DFT results

| Formula | Space group | Case | Theory | Em [eV] |
|---|---|---|---|---|
| Cd2OS | I-42d, #122 | Cd(i) migration, ion charge: 2, path: the easiest | r2SCAN on a learned potential's paths | 0.26 |